Pb5GeSe6 (space group P-62m) by PBEsol -> average volume per atom 27.3 Å^3/atom
TiBaN2 (space group P4/nmm), substitutional Al impurity at the Ti site, 1 out of 8 by r²SCAN (remark: doubtful) -> total spin moment ms of the cell 0.333 Bohr magnetons, maximum local spin moment 0.144 Bohr magnetons
V2Pd9Ni (space group P4/mmm), Pt substituting for Pd (site 2 of 4), 1 in 36 by PBEsol -> average DOS within approximately ±0.4 eV of the Fermi level 1.245 states/eV per atom, spin polarisation in the vicinity of the Fermi level 12.12 %, total spin moment ms of the cell 0.285 Bohr magnetons, maximum local spin moment 0.203 Bohr magnetons
Al3GaIn2Sb6 (space group Pmm2), neutral In vacancy, 48 atoms per supercell by WC (remark: doubtful) -> total spin moment ms of the cell 0.001 Bohr magnetons, maximum local spin moment 0.000 Bohr magnetons